| crystal | space group | system | functional | remark | result |
|---|---|---|---|---|---|
| Zr<sub>3</sub>Co<sub>2</sub>Ga<sub>4</sub> | P-6 | - | DFT (r2SCAN) | - | lattice parameter along the a axis 6.621 Å; c-axis lattice parameter 3.798 Å |
| Li2ReI6 | P-31m | - | DFT-LDA | not the ground state | net magnetization 0.33 μB/atom |
| Gadox (Gd<sub>2</sub>O<sub>2</sub>S) | - | (10-11) facet, 8.9 Å film | DFT (r2SCAN) | - | electron affinity 1.48 eV |
| ordered SrTe<sub>1.5</sub>Se<sub>1.5</sub> | Cm | - | B3LYP | doubtful: it includes the strain energy of another functional's geometry | mixing energy relative to SrTe<sub>3</sub> and SrSe<sub>3</sub> in the P-421m structure -28.62 meV/atom |
| Ni<sub>2</sub>CuIn<sub>2</sub> | P3m1 | (11-20) facet, 8.4 Å film | SevenNet-0 (machine-learned potential) | - | γ<sub>surf</sub> 0.89 J/m^2 |
| Cs<sub>5</sub>F<sub>4</sub>Cl | C2/m | neutral interstitial H, 30-atom cell | DFT (r2SCAN) | - | largest local spin magnetic moment μ<sub>spin</sub> 0.036 μ_B |
| InAl3PAs3 | R3m | - | DFT (PBEsol) | - | atomic volume 23.5 Å³ per atom |
| CuAl2AsSe2 | I-4m2 | (100) surface, 9.9 Å film | hybrid DFT (HSE06) | doubtful | work function Φ 4.69 eV |
| TiCo<sub>6</sub>Al<sub>5</sub> | Cmmm | (010) facet, 18.1 Å film | HSE12 | - | density of states within about 0.2 eV of the Fermi energy 0.201 states/eV per atom |
| AgCNS | Pnnm | Cd substituting for Ag, 1 in 8 | DFT (r2SCAN) | - | substitution energy 0.76 eV |
| ordered Sn<sub>2.5</sub>Si<sub>0.5</sub>N<sub>4</sub> | Pm | - | hybrid DFT (HSE06) | - | theoretical density 5.711 g cm⁻³; mean nearest-neighbor separation 1.940 Å; lattice parameter along the a axis 8.505 Å; length of lattice vector b 3.332 Å; c-axis lattice parameter 8.634 Å; β angle of the conventional unit cell 119.3 deg |
| MAX-phase Zr<sub>2</sub>InN | - | Sn incorporated on the In sublattice, 1 in 8 | DFT (r2SCAN) | doubtful: the k-mesh, or the interpolation on it, may be too coarse | c-axis lattice parameter 14.88 Å; avg. dopant–NN distance (12 neighbors) 3.195 Å; change in cell volume per atom -0.221 % |
| Nb2Cr | I4/mmm | neutral Nb-on-Cr antisite, 27-atom cell, Cr-rich | r2SCAN+rVV10 | - | E<sub>form</sub> -0.18 eV |
| Ba<sub>2</sub>YPdO<sub>6</sub> | Fm-3m | La incorporated on the Y sublattice, 1 in 4 | DFT (r2SCAN) | - | density of states within about 0.4 eV of the Fermi energy 0.781 states/eV per atom |
| Sn<sub>4</sub>S<sub>4</sub>TeSe<sub>3</sub> | Pm | - | rev-vdW-DF2 | - | density of states within about 0.4 eV of the Fermi energy 0.139 states/eV per atom; mixing energy relative to SnSSe and SnSTe in the Pmc21 structure 7.732 meV/atom |
| Ga<sub>4</sub>AlAs<sub>2</sub>Sb<sub>3</sub> | Cm | neutral Ga monovacancy (next to 1 As and 3 Sb), 30-atom cell, from the pure elements | SCAN+rVV10 | doubtful: it includes the strain energy of another functional's geometry | E<sub>form</sub> 2.50 eV |
| α-TiAu | - | Rh incorporated on the Au sublattice, 1 in 16 | DFT-LDA | doubtful: it includes the strain energy of another functional's geometry | substitution energy -0.03 eV |
| ilmenite-type CaSnO<sub>3</sub> | - | K incorporated on the Ca sublattice, 1 in 6 | DFT (PBEsol) | - | substitution energy 5.32 eV |
| YZr<sub>2</sub>Ga<sub>9</sub> | P4/mmm | neutral interstitial C, 24-atom cell | BEEF-vdW | - | density of states within about 0.4 eV of the Fermi energy 0.377 states/eV per atom |
| ScMnFe<sub>4</sub> | F-43m | - | DFT-LDA | - | density of states within about 0.4 eV of the Fermi energy 1.242 states/eV per atom; degree of spin polarisation around E<sub>F</sub> 14.54 %; largest local spin magnetic moment μ<sub>spin</sub> 3.293 μ_B |
| Zr<sub>2</sub>O | P4<sub>2</sub>/mnm | (001) facet, 8.1 Å film | DFT (r2SCAN) | - | γ<sub>surf</sub> 1.89 J/m^2 |
| In<sub>2</sub>ZrTe<sub>3</sub> | C2/m | (010) facet, 12.8 Å film | HSEsol | - | calculated minimum direct band gap 0.728 eV |
| Ba<sub>3</sub>SrPd<sub>4</sub>Te<sub>4</sub> | C2 | - | DFT (PBEsol) | - | atomic volume 27.9 Å³ per atom |
| SrPt<sub>2</sub>Ge | P6<sub>3</sub>/mmc | (10-10) facet, 11.3 Å film | DFT (r2SCAN) | - | mean nearest-neighbor separation 2.667 Å; height difference between the highest and lowest nuclei in the film 9.875 Å; minimum nearest-neighbour distance 2.482 Å |